Within r²SCAN, rhombohedral NiCaF₆ (R3̄, rhombohedral) (remark: without LO-TO splitting) is found to have a highest-frequency Γ mode without LO–TO splitting of 643 cm-1. Within PET-OMat-S (machine-learned potential), Zn2SeTe (P4/mmm) (remark: without LO-TO splitting) is found to have a highest-frequency Γ mode without LO–TO splitting of 151 cm-1. Within PET-MAD-S 1.6 (machine-learned potential), A15 V₃Si (remark: without LO-TO splitting) is found to have a highest-frequency Γ mode without LO–TO splitting of 361 cm-1. Within r²SCAN, trigonal SnSi₇ (P3m1, trigonal) (remark: without LO-TO splitting) is found to have a highest-frequency Γ mode without LO–TO splitting of 495 cm-1.